Computed values

formula	theory	remark	result
amorphous silicon potassium boron oxide (K/(Si+K+B) = 0.29, B/(Si+K+B) = 0.21)	r2SCAN+rVV10	a learned potential made the glass	mean bond distance 2.114 Å; energy of formation ΔEf -2.73 eV/atom
amorphous GeTeS (atomic ratio Ge:Te:S = 30:20:50)	r2SCAN meta-GGA	a learned potential made the glass	DC dielectric constant 9.44
amorphous aluminum potassium boron silicon oxide (K/(Al+K+B+Si) = 0.3, B/(Al+K+B+Si) = 0.08, Si/(Al+K+B+Si) = 0.08)	r2SCAN+rVV10	a learned potential made the glass	volumetric mass density 2.395 g/cm3; elastic modulus (E) 51.4 GPa; ⟨CN_cation⟩ 4.76; mean bond distance 2.192 Å; energy of formation ΔEf -2.91 eV/atom
amorphous SiAlON (33.1 at.% Si, 7.3 at.% Al, 25.1 at.% O and 34.6 at.% N)	r2SCAN+rVV10	a learned potential made the glass	volumetric mass density 2.888 g/cm3; elastic modulus (E) 187 GPa; ⟨CN_cation⟩ 4.05; mean bond distance 1.730 Å; energy of formation ΔEf -1.82 eV/atom